Computed values

SnCl2, sheet by SCAN -> average in-plane Young's modulus of the sheet 11.11 N/m
rhombohedral NiScO3 in R3, #146 by DFT-PBEsol (remark: doubtful: the cells may be in different spin or electronic states, so their differences needn't come from the stated change) -> electronic DOS in a window of about ±0.2 eV centered on the Fermi energy 0.856 states/eV per atom, spin polarization ratio near the Fermi energy -3.02 %, maximum atom-resolved spin moment 0.737 μ_B
Tl3SbS3 in R3m, +4.5% shear strain between [0001] and [1-100] by GW (G0W0 from PBEsol) (remark: doubtful: the k-points may have missed a band edge, or a crossing of bands) -> computed bandgap 1.64 eV [experimental value: unstrained Tl3SbS3 (R3m): band gap = 1.8 eV]
trigonal Ga5InAs2Sb4 in P3m1, #156 by PET-MAD-S 1.6 (machine-learned potential) -> enthalpy of formation -0.28 eV/atom
trigonal ordered Ta0.5Nb0.5SeTe in P3m1, #156 by PBE+D3(BJ) -> computed bandgap 0.00 eV
monoclinic ordered Ta2.5Nb2.5Ge3 in Cm, #8 by PET-OMat-S (machine-learned potential) (remark: without LO-TO splitting) -> maximum zone-center phonon frequency (no LO-TO splitting) 315 1/cm
Mg2SSe in P4/mmm, +1.5% uniaxial strain along [110], other dimensions held by DFT (LDA) -> effective mass of electrons 0.31 m₀
tetragonal AlNi6Ge in P4/mmm, #123, [001]–[110] shear strain: +2.4% by DFT-PBE -> magnetization M 0.11 μB per atom